We ran HSE06-D3(BJ)//r2SCAN+rVV10 on the etch step (*O)3SiCl + HCl(g) + H2O(g) → (*O)2SiCl2 + *OH + H2O(g) (HCl breaking the Si-O back bond, with H2O as the proton's relay) on amorphous SiO2 with 4.1 OH per nm² (at the Si that starts bonded to O at 1.60, O at 1.62, O at 1.64 and Cl at 2.04 Å, whose 1.64 Å bond breaks, 1.45 nm² cell) (remark: one patch of a glass that a learned potential made; one site of one small amorphous model; the reference surface relaxed to a lower form; the surface is metastable, as it has a lower form) and found that its calculated gap of the thin slab with its surface states (before the step) is 7.34 eV, its highest occupied level of the slab (before the step, relative to vacuum) is -9.20 eV, its lowest unoccupied level of the slab (before the step, relative to vacuum) is -1.86 eV, its calculated gap of the thin slab with its surface states (at the transition state) is 6.24 eV, its calculated gap of the thin slab with its surface states (after the step, with any gaseous product gone) is 7.27 eV and its highest occupied level of the slab (after the step, with any gaseous product gone, relative to vacuum) is -9.18 eV.